Calculated properties

Compound  Functional  Log10 of the holes per cm³
Ge, doped with 10^20.11 cm⁻³ Ga, grown at 500 °C  VASP (PBEsol with hybrid band edges)  20.11